DFT results

Compound  Symmetry  Case  Method  900 K Seebeck coefficient when doped to 1e+18 carriers per cubic centimeter [μV/K]  900 K Seebeck coefficient when doped to 1e+19 carriers per cubic centimeter [μV/K]  900 K Seebeck coefficient when doped to 1e+20 carriers per cubic centimeter [μV/K]
KLi2BO3  Pnma, orthorhombic  CB electrons  HSE06 + SOC  -566  -369  -182